We ran rev-vdW-DF2 on CH2C(C)N adsorbed on the Al-terminated Al3Ta(110) surface and found that its d(C–N) in the adsorbate is 1.45 Å. When a surface Al atom (bonded to 3 O and F, and to Cl of the adsorbate; 3.0 Å below the adsorbate-free surface's top heavy atom) beside intact adsorbed TiCl4 on amorphous Al2O3 surface with F at an areal density of 7.2 atoms/nm² (surface concentration Γ = 0.90 nm⁻²) is calculated with r2SCAN ΔSCF on r2SCAN+rVV10 geometries (remark: its lab check passed, but had no case like this; one small patch, and a learned potential made the glass; the surface is metastable, as it has a lower form; partly dissociated, with a bond stretched by over 18%; a bond of the surface opens), the binding energy offset of the aluminum 2p3/2 photoemission peak from the substrate's own peak is -0.02 eV, the initial-state part of BE(Al 2p3/2) − BE(substrate Al 2p3/2) is 0.04 eV and the final-state (screening) contribution to the Al 2p3/2 binding energy shift from the substrate line is -0.06 eV. When the recoil ejection of SiH3 from the surface of Si(111), with one H on each top Si atom, then modified (added H: 5.2 per nm²) (whole SiH3 group kicked along the outward surface normal, 1 Si–Si bond to the surface, group's Si atom 0.55 Å below the topmost atom, 1.15 nm² cell, 0 K) is calculated with r²SCAN (remark: this method missed its lab check on differences between elements' cohesive energies), the neutral SiH3 removal energy at frozen geometry is 2.92 eV. When the gas-phase reaction AlH2(iPr-amd) → AlH2 + iPr-amd (iPr-amd: N,N'-diisopropylacetamidinate) is calculated with CCSD(T)//PBE0-D3(BJ) (remark: not checked against measurements), the molar enthalpy of reaction at 298 K is 508.7 kJ/mol. We ran r²SCAN on a P_i center in polar orthorhombic zirconia (remark: this charge state isn't settled) and found that its Bader charge of the P atom in charge state +5 is 3.79 e, its Bader charge of the P atom in charge state +3 is 2.47 e and its Bader charge of the P atom in charge state +1 is 1.16 e. We ran ωB97M-V//ωB97X-D3(BJ) on the gas-phase dissociation AlCl2(OMe) → AlCl2 + OCH3 (remark: not checked against measurements) and found that its bond strength (BDE, 0 K) is 4.84 eV. When a Mo atom (in ClMoO2; bonded to 2 O and Cl, and to Si of the surface) of the adsorbed product of the step Si-H* + MoO2Cl2 → Si-MoO2Cl* + HCl on H-terminated Si0.5Ge0.5(100)-(2×1) (one H per dimer atom) (surface concentration Γ = 0.82 nm⁻²) is calculated with r2SCAN+rVV10 (remark: one random arrangement of the alloy; the product may have lower forms), the minimum Mo–O bond length is 1.68 Å, the d_max(Mo–O) is 1.69 Å, the d_Mo-Cl is 2.27 Å, the adsorbate–surface Mo–Si bond length is 2.54 Å and the z coordinate relative to the highest non-hydrogen atom of the slab without adsorbate is 2.0 Å. When gaseous GaMe(O2CH) (name: (formato)(methyl)gallium) is calculated with binary-encounter-Bethe (BEB) theory on Hartree-Fock orbitals with an ωB97M-V threshold (remark: not checked against measurements), the electron-impact ionisation rate coefficient for Maxwellian electrons at kT = 2 eV is 3.4e-16 m³/s, the electron-impact ionisation rate coefficient for Maxwellian electrons at kT = 3 eV is 2.1e-15 m³/s, the electron-impact ionisation rate coefficient for Maxwellian electrons at kT = 5 eV is 1.2e-14 m³/s and the electron-impact ionisation rate coefficient for Maxwellian electrons at kT = 10 eV is 6.4e-14 m³/s. We ran r2SCAN+rVV10 on HfCl4 adsorbed on a full inhibitor layer of pyridine (bound by pyridine → C5H4N* + ½ H2; 4.7 per nm²), less one molecule per cell, on W (110), bare (cell footprint 1.48 nm²) (remark: the inhibitors move aside, over an unknown barrier) and found that its d_min(Hf_molecule–C_inhibitor) is 2.54 Å, its closest approach of the molecule's Cl to any surface W atom is 2.50 Å, its d_min(Hf_molecule–N_inhibitor) is 2.14 Å, its z(Hf, precursor) − z(top heavy atom, undisturbed layer) is -0.6 Å and its Q_Bader(adsorbate) is -0.23 e. When a free-standing 0.43 nm thick (100) film of Mo2N in I41/amd (2 atomic layers, 300 K, current along [010]) is calculated with RPBE on rescaled r2SCAN geometries (remark: not checked against measurements), the width-normalised ballistic conductance for a chemical potential shift of -0.2 eV is 5.05 G₀/nm, the width-normalised ballistic conductance for a chemical potential shift of -0.1 eV is 6.61 G₀/nm, the width-normalised ballistic conductance for a chemical potential shift of +0.1 eV is 5.93 G₀/nm and the width-normalised ballistic conductance for a chemical potential shift of +0.2 eV is 5.60 G₀/nm. We ran rev-vdW-DF2 on the reaction acac* → CH3C(CH)O* + CH3CO* on Al-terminated RuAl(100) (acac: acetylacetonate) (remark: not checked against measurements) and found that its reaction energy relative to isolated adsorbed species, without coadsorbate interactions is 0.44 eV. When one H2O molecule in low-density non-crystalline SiO2 is calculated with rev-vdW-DF2 on r2SCAN+rVV10 geometries (remark: not checked against measurements; the glass is a bond-switching model), the dissolution energy at the most favourable site (referenced to the free gas, negative for binding, 5-cell median) is -0.46 eV. When Sb substituting for Si at the (101) twin boundary in C54 TiSi2 (one solute atom per 0.80 nm², with a the shortest axis and c the longest) is calculated with RPBE (remark: not checked against measurements), the minimum segregation energy over all sites, relative to a substitutional site in bulk TiSi2 (negative if bound) is 0.25 eV. When the wet-etch step in which aqueous HF2⁻ breaks the Si-Ge bond of the SiGe cluster model SiH(GeH3)(OH)-GeH3 (associative attack at 1 molar etchant, with 3 more water molecules included explicitly) is calculated with B3LYP-D4/C-PCM (remark: this method missed its lab check; a lower path may exist; ωB97M-V's barriers for Ge and SiGe are far above those from measured etch rates), the Gibbs free energy rise ΔG (25 °C, between the two barrier-defining points of ωB97M-V) is 74.8 kJ/mol. When the gas-phase reaction SnCl3(OEt) → SnHCl3 + MeCHO is calculated with r2SCAN-D4//PBE0-D3(BJ) (remark: not checked against measurements), the reaction enthalpy change, ΔH_rxn (298 K) is 87.5 kJ/mol. We ran PBEsol on r2SCAN geometries on 1/6[11-2](111) slip in cubic AlAs (aluminum arsenide) in F-43m (glide set, 2% biaxial tensile strain in the slip plane) (remark: not checked against measurements) and found that its unstable stacking energy, atoms relaxed only perpendicular to the fault plane is 1200 mJ/m² and its generalised stacking fault energy at complete slip, with relaxation restricted to the normal direction is 27.3 mJ/m². We ran HSE06 on r2SCAN geometries on an O atom (bonded to 1 In, 2 Ga and 1 Zn; to 2 In and 1 Ga without the defect; 2.57 Å from the defect) at an O vacancy holding one H (charge -1; as H on metal; the missing O was bonded to 2 In and 1 Ga; nearest metals Zn at 1.5 Å, In at 1.9 Å, Zn at 2.1 Å, Zn at 2.6 Å and Ga at 3.0 Å) in non-crystalline InGaZnO4 formed by cooling at 270 kelvin per picosecond (remark: such values missed their lab check; a learned potential made the glass; metals trap two of the electrons, and in HSE06 such forms are almost never as stable as charge +1; includes a lasting rearrangement of the glass) and found that its ¹⁷O QCC (C_Q) is -1.87 MHz. We ran HSE06 on r2SCAN geometries on an O atom (bonded to 1 In and 2 Ga; 3.60 Å from the defect) at an O vacancy (charge +2; the missing O was bonded to 3 In and 1 Ga; nearest metals Ga at 2.1 Å, In at 2.5 Å, In at 2.5 Å, In at 2.7 Å and In at 3.3 Å) in amorphous In-Ga-Zn oxide (In:Ga:Zn = 3:1:1) (remark: such values missed their lab check; a learned potential made the glass) and found that its ¹⁷O QCC (C_Q) is 5.11 MHz. When the metathesis reaction IrF6 + SiH2Cl2 → IrHF5 + SiHCl2F in the gas phase is calculated with ωB97X-D3(BJ), the distance between the newly bonded Ir and H atoms in the first product is 1.59 Å, the Mayer's bond order for the new iridium-hydrogen bond in the first-listed product is 0.88, the Hirshfeld stockholder charge on the first product's iridium atom is 0.77 e, the Si-F distance (new bond, second product) is 1.59 Å, the MBO(Si–F) for the new bond in the second product is 1.15 and the Hirshfeld partial charge q(Si) in the second product is 0.43 e. When the aqueous cleavage of the In-P bond of In(OH)2(H2O)-PH2 (a cluster model of InP) by HF2⁻ (3 further explicit waters, etchant at 1 mol/L, a path on which the metal first binds the new group) is calculated with LC-ωPBE-D3(BJ)/SMD//B3LYP-D4 (remark: this method missed its lab check; the change with temperature is unreliable; the metal has fewer neighbors than in many solids, so may react far more easily than its film; the metal may hold too few waters; ωB97M-V's barriers on metals are below measured ones), the log10 of the Eyring rate constant per bond (s⁻¹) at 80 °C and 1 M etchant is 3.6. When the reaction RuO2F(g) + e⁻ → RuOF⁻(g) + O(g) is calculated with PBE0-D3(BJ)//ωB97X-D3(BJ) (remark: not checked against measurements; a ground state's spin is unsure), the thermochemical threshold at 0 K is 2.47 eV. We ran r2SCAN-D4/SMD//B3LYP-D4 with 12 explicit outer waters on the aqueous half-reaction [Co(C6H5N3)(H2O)5]³⁺ + e⁻ ⇌ [Co(C6H5N3)(H2O)5]²⁺ (ligand, in any protonation state: benzotriazole) (remark: the method's mean absolute error on like measurements is 0.30 V) and found that its standard electrode potential relative to the standard hydrogen electrode (SHE) is 0.99 V. We ran ωB97M-V//ωB97X-D3(BJ) on bond cleavage in isolated Mg(SH)2⁻ giving Mg(SH) + SH⁻ (remark: not checked against measurements) and found that its 0 K dissociation energy is 2.15 eV. When gaseous InCl(OH)2 (name: chlorodihydroxoindium) is calculated with CCSD(T)//ωB97X-D3(BJ) (remark: not checked against measurements), the vertical ionization energy is 11.65 eV, the adiabatic ionization energy is 10.56 eV, the EA_vert is 0.68 eV, the adiabatic electron affinity is 1.70 eV and the vertical detachment energy of the anion is 2.90 eV. We ran r2SCAN-D4/SMD//B3LYP-D4 on the oxidation of the Ge–Ge bond in the germanium cluster model Ge(GeH3)2(OH)–GeH3 by peracetic acid in aqueous solution (+3 explicit H2O, 1 M etchant, 1-step oxidation) (remark: this method missed its lab check; the change with temperature is unreliable; B3LYP-D4 and ωB97M-V disagree, so the saddle may be misplaced; ωB97M-V's barriers for Ge and SiGe are far above those from measured etch rates) and found that its log10 of the Eyring rate constant per bond (s⁻¹) at 80 °C and 1 M etchant is 0.4. When an unsupported nanowire of diameter 1.48 nm with its axis along [100], made of tetragonal CuAl2 (copper dialuminide) in I4/mcm (72 atoms per unit cell, composition Al48Cu24) is calculated with RPBE on rescaled r2SCAN geometries (remark: this method missed its lab check on elements' work functions; partly reconstructed from the ideal cut), the electron work function is 4.15 eV. We ran r2SCAN+rVV10 on acetone adsorbed on bare NiAl(110) (coverage 1.08 per nm², intact) and found that its d_min(C_ads-Ni_surf) is 1.96 Å, its d_min(O_ads-Al_surf) is 1.92 Å and its largest C-O bond length change upon adsorption is 0.270 Å. When the gas-phase dissociation Ru(acac)2⁺ → Ru(acac) + acac⁺ (rearranged) (acac: acetylacetonato) is calculated with ωB97M-V//ωB97X-D3(BJ) (remark: not checked against measurements; a ground state's spin is unsure), the 0 K dissociation energy is 6.16 eV. When the reaction [C5H4N]* + RuCp2 → C5H5* + [C5H4N]Ru(C5H5)* (RuCp2 = bis(cyclopentadienyl)ruthenium) at a full inhibitor layer of pyridine (bound by pyridine → C5H4N* + ½ H2; 4.5 per nm²), less one molecule per cell, on pristine TiN(100) (cell footprint 1.78 nm²) is calculated with r2SCAN+rVV10 (remark: not checked against measurements; a structure isn't fully relaxed; from a constrained structure, not a true saddle), the apparent activation energy relative to the separated reactants is 6.09 eV and the activation barrier relative to the adsorbed state is 6.69 eV. When gaseous InCl2(NH2) (name: amidodichloroindium) is calculated with ωB97M-V without VV10//ωB97X-D3(BJ) (remark: not checked against measurements), the α_iso (static, electronic) is 10.7 Å³. When HfO2 (polar orthorhombic, Pca2_1) with Sc on 6.25% of cation sites and O-site vacancies of which 1.56% of O sites are compensating and 1.56% uncompensated (at zero stress, single quasirandom Hf30Sc2O62 supercell without domain walls, tensor axes: 1 long axis, 3 along P (P = 0 in fluorite)) is calculated with r2SCAN+rVV10 (remark: not checked against measurements), the 33 component of the piezoelectric stress tensor e is -1.35 C/m², the 31 component of the piezoelectric stress tensor e is -1.29 C/m², the 32 component of the piezoelectric stress tensor e is -1.28 C/m², the 15 component of the piezoelectric stress tensor e is -0.18 C/m² and the 24 component of the piezoelectric stress tensor e is 0.64 C/m². When the reaction Hf(NMe2)4 → C8H23HfN4* + H* (by C-H scission; Hf(NMe2)4 = tetrakis(dimethylamido)hafnium) at a full inhibitor layer of acetic acid (bound by AcOH → C2H3O2* + ½ H2; 6.8 per nm²), less one molecule per cell, on Co (0001), bare (10 Pa gas pressure, 1.47 nm² cell) is calculated with transition-state theory on r2SCAN+rVV10 (remark: not checked against measurements; a product has no bond to the surface, and might desorb; an unconfirmed saddle; assumes that the H is carried off; with estimated vibrations), the log10 of the net rate per site in s⁻¹ at 150 °C, ignoring competing reactions is -14.8, the log10 of the net rate per site in s⁻¹ at 250 °C, ignoring competing reactions is -13.0 and the log10 of the net rate per site in s⁻¹ at 350 °C, ignoring competing reactions is -11.8.